Computed values

| Compound | Case | Functional | Remark | Total electron-impact ionization cross section at 100 eV [Å²] | Total electron-impact ionization cross section at 200 eV [Å²] | Total electron-impact ionization cross section at 500 eV [Å²] | Total electron-impact ionization cross section at 1000 eV [Å²] |
|---|---|---|---|---|---|---|---|
| gaseous Al(iBu)Cl2 | name: dichloro(isobutyl)aluminium | binary-encounter-Bethe (BEB) theory on G0W0 levels//ωB97X-D3(BJ) | not checked against measurements | 20.2 | 15.6 | 8.92 | 5.35 |
| gaseous InMeCl2 | name: dichloro(methyl)indium | binary-encounter-Bethe (BEB) theory on G0W0 levels//ωB97X-D3(BJ) | not checked against measurements | 13.6 | 10.8 | 6.44 | 3.93 |
| gaseous PdOBr | name: bromooxopalladium | binary-encounter-Bethe (BEB) theory on G0W0 levels//ωB97X-D3(BJ) | not checked against measurements | 10.9 | 8.91 | 5.39 | 3.31 |
| gaseous CoOCl2 | name: dichlorooxocobalt | binary-encounter-Bethe (BEB) theory on G0W0 levels//ωB97X-D3(BJ) | not checked against measurements | 10.7 | 9.10 | 5.74 | 3.60 |
| gaseous HfCl4(py) | name: tetrachloro(pyridine)hafnium | binary-encounter-Bethe (BEB) theory on G0W0 levels//ωB97X-D3(BJ) | not checked against measurements | 29.6 | 23.1 | 13.4 | 8.08 |
| gaseous Cr(OAc)3 | name: tris(acetato)chromium | binary-encounter-Bethe (BEB) theory on G0W0 levels//ωB97X-D3(BJ) | not checked against measurements | 26.7 | 22.7 | 14.1 | 8.75 |
| gaseous BrF | name: bromine monofluoride | binary-encounter-Bethe (BEB) theory on G0W0 levels//ωB97X-D3(BJ) | not checked against measurements | 4.89 | 4.04 | 2.46 | 1.51 |
| gaseous SiMe3Br | name: bromotrimethylsilane | binary-encounter-Bethe (BEB) theory on G0W0 levels//ωB97X-D3(BJ) | not checked against measurements | 16.4 | 12.5 | 7.08 | 4.23 |
| gaseous MoO2Cl2(OH2) | name: aquadichlorodioxomolybdenum | binary-encounter-Bethe (BEB) theory on G0W0 levels//ωB97X-D3(BJ) | not checked against measurements | 16.0 | 13.2 | 7.97 | 4.89 |
| gaseous SbCl2(OiPr) | name: dichloro(isopropoxo)antimony | binary-encounter-Bethe (BEB) theory on Hartree-Fock orbitals with an ωB97M-V threshold | not checked against measurements | 18.5 | 14.6 | 8.49 | 5.13 |
| gaseous BH2(SMe) | name: (methanethiolato)borane | binary-encounter-Bethe (BEB) theory on G0W0 levels//ωB97X-D3(BJ) | not checked against measurements | 9.16 | 6.97 | 3.96 | 2.37 |
| gaseous TiF4(PH3) | name: tetrafluoro(phosphine)titanium | binary-encounter-Bethe (BEB) theory on G0W0 levels//ωB97X-D3(BJ) | not checked against measurements | 12.2 | 10.7 | 6.83 | 4.29 |
| gaseous LaCl3(CO) | name: carbonyltrichlorolanthanum | binary-encounter-Bethe (BEB) theory on G0W0 levels//ωB97X-D3(BJ) | not checked against measurements | 17.9 | 13.9 | 8.02 | 4.83 |
| gaseous MoCl6 | name: molybdenum hexachloride | binary-encounter-Bethe (BEB) theory on G0W0 levels//ωB97X-D3(BJ) | not checked against measurements | 24.6 | 19.0 | 10.9 | 6.51 |
| gaseous CHFBrI | name: bromofluoroiodomethane | binary-encounter-Bethe (BEB) theory on G0W0 levels//ωB97X-D3(BJ) | not checked against measurements | 11.8 | 9.18 | 5.32 | 3.21 |
| gaseous GeCl3(OiPr) | name: trichloro(isopropoxy)germane | binary-encounter-Bethe (BEB) theory on G0W0 levels//ωB97X-D3(BJ) | not checked against measurements | 22.1 | 17.3 | 10.1 | 6.07 |
| gaseous NbCl5(thf) | name: pentachloro(tetrahydrofuran)niobium | binary-encounter-Bethe (BEB) theory on G0W0 levels//ωB97X-D3(BJ) | not checked against measurements | 33.3 | 26.1 | 15.1 | 9.11 |
| gaseous tBuCl | name: tert-butyl chloride | binary-encounter-Bethe (BEB) theory on G0W0 levels//ωB97X-D3(BJ) | not checked against measurements | 14.5 | 11.4 | 6.57 | 3.95 |
| gaseous AsCl2(OEt) | name: dichloro(ethoxy)arsine | binary-encounter-Bethe (BEB) theory on G0W0 levels//ωB97X-D3(BJ) | not checked against measurements | 17.2 | 13.5 | 7.81 | 4.70 |
| gaseous N2H2 | name: diazene | binary-encounter-Bethe (BEB) theory on G0W0 levels//ωB97X-D3(BJ) | not checked against measurements | 4.28 | 3.55 | 2.16 | 1.32 |
| gaseous SiH2ClI | name: chloroiodosilane | binary-encounter-Bethe (BEB) theory on G0W0 levels//ωB97X-D3(BJ) | not checked against measurements | 11.6 | 8.59 | 4.75 | 2.81 |